DFT results

Zn₂Cd₃MgSe₆ in No. 8
functional: WC
theoretical bandgap energy: 1.0 eV

Hf₂Se₃ in No. 15, (010)-oriented surface, t_film = 22.3 Å
functional: DFT-PBEsol
electronic density of states near the Fermi level (within about 0.2 eV): 0.472 states/eV per atom